| Compound | Symmetry | Case | Theory | Result |
|---|---|---|---|---|
| LaAcBr6 | No. 174 | - | r²SCAN+rVV10 | D_calc 5.46 g cm⁻³; signed distance to the hull of all other phases (positive above) 3 meV atom⁻¹; atomization energy per atom 4.46 eV atom⁻¹ |
| SrCaCu4Si4 | P4/mmm | - | DFT (r2SCAN) | D_calc 4.93 g cm⁻³; signed distance to the hull of all other phases (positive above) 11 meV atom⁻¹; atomization energy per atom 4.21 eV atom⁻¹; density of states at the Fermi energy 0.29 per eV per atom |
| Ir3Pt4Cu2 | P-3m1 | - | r²SCAN+rVV10 | D_calc 19.50 g cm⁻³; signed distance to the hull of all other phases (positive above) 40 meV atom⁻¹; atomization energy per atom 6.23 eV atom⁻¹; density of states at the Fermi energy 0.76 per eV per atom |
| Li3Al4 | No. 115 | - | DFT (r2SCAN) | D_calc 1.74 g cm⁻³; atomization energy per atom 2.85 eV atom⁻¹; density of states at the Fermi energy 0.219 per eV per atom |
| RbNa2BN2 | No. 139 | - | DFT (r2SCAN) | D_calc 3.00 g cm⁻³; signed distance to the hull of all other phases (positive above) -47 meV atom⁻¹; atomization energy per atom 3.76 eV atom⁻¹ |
| Ce2RuN4 | I4/mmm | - | DFT (r2SCAN) | D_calc 7.56 g cm⁻³; atomization energy per atom 5.74 eV atom⁻¹; density of states at the Fermi energy 0.357 per eV per atom |
| NaPtSb | P63mc | - | r²SCAN+rVV10 | D_calc 9.54 g cm⁻³; signed distance to the hull of all other phases (positive above) 82 meV atom⁻¹; atomization energy per atom 3.82 eV atom⁻¹; density of states at the Fermi energy 0.37 per eV per atom |
| K2LiInAs2 | No. 64 | - | DFT (r2SCAN) | D_calc 3.61 g cm⁻³; signed distance to the hull of all other phases (positive above) -73 meV atom⁻¹; atomization energy per atom 2.63 eV atom⁻¹ |
| WFeP2 | No. 194 | ISPIN = 1 | DFT (r2SCAN) | D_calc 9.57 g cm⁻³ |
| Mg2Au2Sn | No. 164 | - | DFT (r2SCAN) | D_calc 8.86 g cm⁻³; signed distance to the hull of all other phases (positive above) 88 meV atom⁻¹; atomization energy per atom 3.14 eV atom⁻¹; density of states at the Fermi energy 0.29 per eV per atom |
| KScOF2 | No. 123 | - | DFT (r2SCAN) | D_calc 3.25 g cm⁻³; signed distance to the hull of all other phases (positive above) 111 meV atom⁻¹; atomization energy per atom 5.45 eV atom⁻¹ |
| K3VO4 | No. 121 | - | r²SCAN+rVV10 | D_calc 2.66 g cm⁻³; signed distance to the hull of all other phases (positive above) 59 meV atom⁻¹; atomization energy per atom 4.73 eV atom⁻¹ |